harmonic transition-state theory on rev-vdW-DF2 predicts that the reaction Rh(acac)(CO)2* → Rh(CO)2* + acac* on Rh(211) (acac: acetylacetonate) (remark: this method missed its lab check on barriers) has a log10 of the forward rate constant in s⁻¹ at 200 °C of 9.1, a log10 of the forward rate constant in s⁻¹ at 300 °C of 9.7, a log10 of the forward rate constant in s⁻¹ at 400 °C of 10.1, a log10 of the reverse rate coefficient in s⁻¹ per surface site at 300 °C, for unit coverages of the reacting species of 7.4 and a log10 of the reaction probability per incident gas molecule at 300 °C of 0.0. harmonic transition-state theory on r2SCAN+rVV10//rev-vdW-DF2 predicts that the elementary step SiH* + * → H* + Si* on Mo(110) with 14.3 Si/nm² pre-adsorbed (1.12 nm² cell) (remark: the same calculation in rev-vdW-DF2 missed its lab check on clean surfaces' barriers; the surface itself rearranges) has a log10 of the forward rate constant in s⁻¹ at 200 °C of 9.3, a log10 of the forward rate constant in s⁻¹ at 300 °C of 9.9 and a log10 of the forward rate constant in s⁻¹ at 400 °C of 10.4. harmonic transition-state theory on rev-vdW-DF2 gives Al(CH3CH(CH2)CH3)F2* → AlF2* + CH3CH(CH2)CH3* on the Al-terminated Al3Ti(110) surface (remark: this method missed its lab check on barriers; an earlier saddle may be higher; no saddle was found on the path) a log10 of the forward rate constant in s⁻¹ at 200 °C of 8.1, a log10 of the forward rate constant in s⁻¹ at 300 °C of 9.2, a log10 of the forward rate constant in s⁻¹ at 400 °C of 9.9, a log10 of the reverse rate coefficient in s⁻¹ per surface site at 300 °C, for unit coverages of the reacting species of 13.1 and a log10 of the reaction probability per incident gas molecule at 300 °C of 0.0. harmonic transition-state theory on optB88-vdW//rev-vdW-DF2 gives the reaction Ru(PhEt)(chd)* → Ru(cyclo[CH2CHCHCHCHCH])(PhEt)* + H* on Ru(0001) (PhEt: ethylbenzene, chd: 1,3-cyclohexadiene) (remark: the same calculation in rev-vdW-DF2 missed its lab check on barriers) a log10 of the forward rate constant in s⁻¹ at 200 °C of 3.2, a log10 of the forward rate constant in s⁻¹ at 300 °C of 5.0, a log10 of the forward rate constant in s⁻¹ at 400 °C of 6.3, a log10 of the reverse rate coefficient in s⁻¹ per surface site at 300 °C, for unit coverages of the reacting species of -13.5 and a log10 of the reaction probability per incident gas molecule at 300 °C of 0.0. harmonic transition-state theory on optB88-vdW//rev-vdW-DF2 predicts that the surface reaction acac(ads) → CH3C(O)CC(CH3)O(ads) + H(ads) on Ir(111) (acac: acetylacetonate) (remark: the same calculation in rev-vdW-DF2 missed its lab check on barriers) has a log10 of the forward rate constant in s⁻¹ at 200 °C of 9.2, a log10 of the forward rate constant in s⁻¹ at 300 °C of 10.0, a log10 of the forward rate constant in s⁻¹ at 400 °C of 10.6 and a log10 of the reverse rate coefficient in s⁻¹ per surface site at 300 °C, for unit coverages of the reacting species of 5.1. harmonic transition-state theory on optB88-vdW//rev-vdW-DF2 predicts that the surface reaction SiBr2Cl2(a) → SiBr2Cl(a) + Cl(a) on the Si termination of hexagonal MoSi2(10-11) (remark: the same calculation in rev-vdW-DF2 missed its lab check on barriers) has a log10 of the forward rate constant in s⁻¹ at 200 °C of 4.0, a log10 of the forward rate constant in s⁻¹ at 300 °C of 5.5, a log10 of the forward rate constant in s⁻¹ at 400 °C of 6.5 and a log10 of the reaction probability per incident gas molecule at 300 °C of -6.5. harmonic transition-state theory on RPBE//rev-vdW-DF2 gives the decomposition of chemisorbed or physisorbed TiI3 to surface-bound TiI2 and I on N/Ti-terminated TiN(100) (remark: the saddle has no imaginary mode on a rigid slab) a log10 of the forward rate constant in s⁻¹ at 200 °C of 6.8, a log10 of the forward rate constant in s⁻¹ at 300 °C of 7.8, a log10 of the forward rate constant in s⁻¹ at 400 °C of 8.5 and a log10 of the reverse rate coefficient in s⁻¹ per surface site at 300 °C, for unit coverages of the reacting species of 10.1. harmonic transition-state theory on rev-vdW-DF2 gives CO2_ads → CO_ads + O_ads on silicon-terminated NiSi2(111) (remark: this method missed its lab check on barriers) a log10 of the forward rate constant in s⁻¹ at 200 °C of 7.3, a log10 of the forward rate constant in s⁻¹ at 300 °C of 8.6, a log10 of the forward rate constant in s⁻¹ at 400 °C of 9.5, a log10 of the reverse rate coefficient in s⁻¹ per surface site at 300 °C, for unit coverages of the reacting species of 12.1 and a log10 of the reaction probability per incident gas molecule at 300 °C of -6.0. harmonic transition-state theory on RPBE//rev-vdW-DF2 gives the reaction Rh(CH3)Cl2* → RhCl2* + CH3* on Al/Rh-terminated RhAl(110) a log10 of the forward rate constant in s⁻¹ at 200 °C of 3.5, a log10 of the forward rate constant in s⁻¹ at 300 °C of 5.0, a log10 of the forward rate constant in s⁻¹ at 400 °C of 6.1 and a log10 of the reverse rate coefficient in s⁻¹ per surface site at 300 °C, for unit coverages of the reacting species of 4.0. harmonic transition-state theory on RPBE//rev-vdW-DF2 gives the reaction CH2N* → HCN* + H* on Al/Ir-terminated IrAl(110) a log10 of the forward rate constant in s⁻¹ at 200 °C of 2.2, a log10 of the forward rate constant in s⁻¹ at 300 °C of 4.2, a log10 of the forward rate constant in s⁻¹ at 400 °C of 5.5 and a log10 of the reverse rate coefficient in s⁻¹ per surface site at 300 °C, for unit coverages of the reacting species of 4.4. harmonic transition-state theory on RPBE//rev-vdW-DF2 predicts that the reaction acac* + HI* → Hacac* + I* on Co(0001) (Hacac: acetylacetone (enol), acac: acetylacetonate) (remark: no saddle, as the path falls straight to the products) has a log10 k_fwd (s⁻¹ per site, unit coverages) at 200 °C of 9.7, a log10 k_fwd (s⁻¹ per site, unit coverages) at 300 °C of 10.2, a log10 k_fwd (s⁻¹ per site, unit coverages) at 400 °C of 10.5 and a log10 of the reverse rate coefficient in s⁻¹ per surface site at 300 °C, for unit coverages of the reacting species of -0.5. harmonic transition-state theory on RPBE//rev-vdW-DF2 predicts that dissociation of adsorbed CCHCHCHCHC into 2 adsorbed CHCHC on the Si-terminated Mo3Si(110) surface has a log10 of the forward rate constant in s⁻¹ at 200 °C of 2.6, a log10 of the forward rate constant in s⁻¹ at 300 °C of 4.5, a log10 of the forward rate constant in s⁻¹ at 400 °C of 5.8 and a log10 of the reverse rate coefficient in s⁻¹ per surface site at 300 °C, for unit coverages of the reacting species of -2.3. harmonic transition-state theory on optB88-vdW//rev-vdW-DF2 predicts that the reaction Al(C2H5)3* → Al(C2H5)2* + C2H5* on Al-terminated θ-CuAl2(001) precovered with 8.2 Cl per nm² (1.46 nm² cell) (remark: the same calculation in rev-vdW-DF2 missed its lab check on clean surfaces' barriers; the surface itself rearranges; may be too fast, as any rise to the separated fragments isn't counted) has a log10 of the forward rate constant in s⁻¹ at 200 °C of 6.8, a log10 of the forward rate constant in s⁻¹ at 300 °C of 7.6 and a log10 of the forward rate constant in s⁻¹ at 400 °C of 8.2. harmonic transition-state theory on rev-vdW-DF2 predicts that the dissociation of adsorbed MoO2(NH2)Cl into adsorbed MoO2(NH)Cl and H on Mo/N-terminated β-Mo2N(001) (remark: this method missed its lab check on barriers) has a log10 of the forward rate constant in s⁻¹ at 200 °C of -1.3, a log10 of the forward rate constant in s⁻¹ at 300 °C of 1.2 and a log10 of the forward rate constant in s⁻¹ at 400 °C of 3.0. harmonic transition-state theory on rev-vdW-DF2 predicts that the reaction C2H2* → CHC* + H* on Al/Ni-terminated NiAl(110) precovered with 3.2 I per nm² (0.94 nm² cell) (remark: this method missed its lab check on clean surfaces' barriers; the barrier may be too high, as the path starts above the reactants' lowest state) has a log10 of the forward rate constant in s⁻¹ at 200 °C of -1.4, a log10 of the forward rate constant in s⁻¹ at 300 °C of 1.2, a log10 of the forward rate constant in s⁻¹ at 400 °C of 3.0 and a log10 of the reverse rate coefficient in s⁻¹ per surface site at 300 °C, for unit coverages of the reacting species of 4.6. harmonic transition-state theory on optB88-vdW//rev-vdW-DF2 gives the reaction SiN(CH3)2* + H* → HN(CH3)2* + Si* on Ni/Si-terminated NiSi(111) (remark: the same calculation in rev-vdW-DF2 missed its lab check on barriers; the saddle is only one stage's, and another may be higher; a much lower path may exist; DFT didn't follow the whole path) a log10 k_fwd (s⁻¹ per site, unit coverages) at 200 °C of -4.2, a log10 k_fwd (s⁻¹ per site, unit coverages) at 300 °C of -1.0, a log10 k_fwd (s⁻¹ per site, unit coverages) at 400 °C of 1.3 and a log10 of the reverse rate coefficient in s⁻¹ per surface site at 300 °C, for unit coverages of the reacting species of -1.0. harmonic transition-state theory on r2SCAN+rVV10//rev-vdW-DF2 gives the decomposition of chemisorbed or physisorbed ScHCl2 to surface-bound ScCl2 and H on Al/Sc-terminated Al3Sc(111) (remark: the same calculation in rev-vdW-DF2 missed its lab check on barriers) a log10 of the forward rate constant in s⁻¹ at 200 °C of 11.1, a log10 of the forward rate constant in s⁻¹ at 300 °C of 11.5, a log10 of the forward rate constant in s⁻¹ at 400 °C of 11.8 and a log10 of the reverse rate coefficient in s⁻¹ per surface site at 300 °C, for unit coverages of the reacting species of 10.3. harmonic transition-state theory on optB88-vdW//rev-vdW-DF2 gives the reaction WH(Cp)* → WH* + (Cp)* on W(110) (remark: the same calculation in rev-vdW-DF2 missed its lab check on barriers) a log10 of the forward rate constant in s⁻¹ at 200 °C of 5.5, a log10 of the forward rate constant in s⁻¹ at 300 °C of 6.7, a log10 of the forward rate constant in s⁻¹ at 400 °C of 7.5 and a log10 of the reverse rate coefficient in s⁻¹ per surface site at 300 °C, for unit coverages of the reacting species of 11.4. harmonic transition-state theory on rev-vdW-DF2 predicts that the reaction Co(tmeda)* → Co(CH3N(CH3)CH2CHN(CH3)CH3)* + H* on Al/Co-terminated CoAl(110) (tmeda: tetramethylethylenediamine) (remark: this method missed its lab check on barriers; the barrier may be too low, as DFT didn't follow the whole path) has a log10 of the forward rate constant in s⁻¹ at 200 °C of 4.1, a log10 of the forward rate constant in s⁻¹ at 300 °C of 5.7, a log10 of the forward rate constant in s⁻¹ at 400 °C of 6.9 and a log10 of the reverse rate coefficient in s⁻¹ per surface site at 300 °C, for unit coverages of the reacting species of 5.5.